Calculations on TlCuCoCl4 in I-4 with r²SCAN+U+rVV10 yield a me* (DOS) of 14 mₑ, an effective density of states at the conduction band edge at 300 K of 1.2e+21 per cm³, a separation between the lowest conduction band and the next one of the same spin of 0.00 eV, an energy of the opposite-spin conduction band minimum above the CBM of 1.66 eV, a hole effective mass mh* of 8.0 mₑ and an effective hole mass for density of states calculations of 3.9 mₑ.
With DFT (r2SCAN), we obtain for Ru2GaAl in P4/mmm a ΔHf of -0.53 eV/atom.
Calculations on Ta3SBr7 in Cm, No. 8 with r²SCAN+rVV10 yield a Pugh ratio (K/G) of 1.70, a longitudinal elastic wave velocity (vl) of 3.03 km/s, a transverse sound velocity of 1.74 km/s, a mean sound velocity vm of 1.93 km/s, a TD of 197 K and a minimum lattice thermal conductivity κ_min of 0.42 W/(m K).
With hybrid DFT (HSE06), we obtain for the rubidium thallium fluoride RbTl2F8 in C2/m, No. 12 a max. abs. magnetic moment per F atom (within atomic spheres) of 0.48 μ_B.
Calculations on MgIn2TiO6 in R3 with DFT (r2SCAN) yield a nearest-neighbour bond length d(Ti–O) of 1.90 Å, a nearest-neighbour bond length d(Mg–O) of 2.02 Å and a nearest-neighbour bond length d(In–O) of 2.09 Å.
Calculations on Ga2(SO4)(TeO3)(OH)2 in P21/m, No. 11 with r²SCAN+rVV10 yield a number of electrons in occupied 5s states per Te atom of 1.5, a centroid of the occupied Te 5s PDOS (E_VBM = 0) of -7.96 eV, a number of electrons in occupied 5p states per Te atom of 1.8, a centroid of the occupied Te 5p PDOS (E_VBM = 0) of -4.23 eV, a number of electrons in occupied 3p states per S atom of 1.2 and a centroid of the occupied S 3p PDOS (E_VBM = 0) of -5.81 eV.
With DFT (r2SCAN), we obtain for Ba3P6O6N8 in P-3, No. 147 a modulus of rigidity (G) of 58.5 GPa, an E of 146 GPa, a lateral contraction ratio ν of 0.25, a density of 4.43 g/cm^3, an inverse volume compressibility of 92.4 GPa and a universal anisotropy factor AU of 1.0.
With DFT (r2SCAN), we obtain for intermetallic MgInGaSn in F-43m, No. 216 a number of electrons in occupied 5s states per In atom of 1.5, a DOS-weighted average of E − EF over occupied In 5s states of -4.76 eV, a number of electrons in occupied 5p states per In atom of 2.0, a DOS-weighted average of E − EF over occupied In 5p states of -3.65 eV, a number of electrons in occupied 4s states per Ga atom of 1.5 and a DOS-weighted average of E − EF over occupied Ga 4s states of -5.00 eV.